Calculated properties

[DFT (LDA)] In4B4P2Sb3As3 [No. 42] (remark: doubtful: it includes the strain energy of another functional's geometry): formation energy referenced to the P-4m2 phases of In2B2PSb3 and In2B2PAs3 = -2.154 meV/atom